{"formula": "(0001)-oriented Ga4Co3 surface", "sg": "R-3m, rhombohedral", "case": "6.4 Å thick layer", "xc": "v2-sregTM", "density of states within about 0.2 eV of the Fermi level [states/eV per atom]": 0.640}
{"formula": "(100)-oriented IrMgP surface", "sg": "Pnma, orthorhombic", "case": "12.7 Å thick layer", "xc": "HSE06 hybrid DFT", "remark": "doubtful", "density of states within about 0.2 eV of the Fermi level [states/eV per atom]": 0.297}